Simulation summary

r²SCAN+rVV10 gives RuBrCl7 (P-1, #2) a V/N of 26.8 Å^3/atom.
GGA-PBE gives Cs2AuSb (Fm-3m) a V/N of 46.7 Å^3/atom.
r²SCAN gives Pb2SnF6 (P31m) a V/N of 16.4 Å^3/atom.
r²SCAN predicts that YMg2Ga (Cmcm, #63) has a V/N of 22.7 Å^3/atom.
GGA-PBE predicts that Re2MnB3 (Cmcm, #63) (NM calculation) has a V/N of 9.5 Å^3/atom.
r²SCAN+rVV10 gives WB2PS3 (P-3m1, #164) a V/N of 15.0 Å^3/atom.
r²SCAN+rVV10 predicts that Rb2Pd3Se4 (Fmmm, #69) has a V/N of 26.4 Å^3/atom.
r²SCANh predicts that Sr2SnSiO6 (Fm-3m, #225) has a V/N of 11.3 Å^3/atom.
r²SCAN gives Na3Pt3Sb2 (R-3m, #166) a V/N of 22.1 Å^3/atom.
r²SCAN predicts that PaPtGe (F-43m, #216) has a V/N of 22.7 Å^3/atom.
r²SCAN gives Ba3Hg2Cd6Zn4 (I4/mmm, #139) a V/N of 26.0 Å^3/atom.
r²SCAN gives Li2CoF4 (P1, #1) a V/N of 10.3 Å^3/atom.